First-principles data

Calculations on InAl4P3Sb2 [R3m] with GGA-PBEsol (remark: without LO-TO splitting) yield a highest zone-center phonon frequency of 443 cm⁻¹. With HISS, we obtain for the (001) ZrCuGe surface [Pnma] (slab thickness = 11.0 Å) a calculated band gap of 0.00 eV. With GGA-PBEsol, we obtain for Cr3Ru [P4/mmm] a net magnetic moment of 0.21 μB per atom. With HSE, we obtain for a neutral Ti vacancy in Ti2Ru3Ga [P4/mmm] (24-atom cell) a density of states within about 0.4 eV of the Fermi level of 0.437 states/eV per atom. Calculations on Nb4W2Mo3 [P-3m1] with GGA-PBEsol yield a lowest optical phonon at the zone centre (negative if imaginary) of 113.4 cm⁻¹. With MACE-MPA-0 (machine-learned potential), we obtain for Sc6CuTeSe [P-6] a transverse speed of sound in a polycrystal of 2.727 km/s and an elastic Debye temperature of 328.1 K. With HSE, we obtain for ZrTa2N4 [Cmcm] a density of states within about 0.4 eV of the Fermi level of 0.308 states/eV per atom. Calculations on the (11-20) NiAgCu2 surface [R3m] (slab thickness = 3.9 Å) with r²SCAN yield a density of states within about 0.2 eV of the Fermi level of 0.464 states/eV per atom and a largest spin moment on one atom of 0.743 μB.